Simulation summary

Sn₆Ge₅Si (space group P3m1) / MS0 (remark: doubtful: it includes the strain energy of another functional's geometry) / E_f 0.14 eV/atom